sodium peroxide (NaO) in Cmce by DFT-HSE06 -> calculated direct band gap 4.649 eV
Au3Cu in Pmmm, (110) surface, 6.1 Å film by DFT-PBEsol -> vacuum work function 5.16 eV
CuYbAs$_{2}$ in P4/nmm by DFT-PBEsol -> DOS near E$_{F}$ (about ±0.2 eV) 1.015 states/eV per atom
vanadium digermanide (VGe$_{2}$) in I4/mmm, (100) facet, 9.7 Å slab by DFT-r2SCAN -> vacuum work function 4.80 eV